Compound  Space group  Theory  Result
AgIn3P2Te2  P-4m2  r²SCAN, from the elastic constants  longitudinal sound velocity vl (polycrystalline average) 3.87 km s⁻¹; polycrystalline transverse sound velocity 1.96 km s⁻¹; elastic Debye temperature 210 K
ScInSn  Cmcm  DFT (r2SCAN)  D_calc 6.65 g/cc; energy relative to the most stable decomposition products 11 meV/atom; cohesive energy 3.71 eV per atom; electronic DOS g(EF) 0.52 per eV per atom
Zr5Sb3O  P63/mcm  DFT (r2SCAN)  volume 19.6 Å³/atom
CaFe2O4-type CaCo2O4  -  DFT (r2SCAN)  E_f -1.91 eV per atom